DFT results

| Formula | Method | Remark | Scatter (standard deviation) over sites of the occupied Kohn-Sham level of H, q = -1 [eV] |
|---|---|---|---|
| interstitial H in amorphous In-Sc oxide (In:Sc = 5:1) | DD-PBE0 | a learned potential made the glass; leaves out levels buried in the valence band | 0.22 |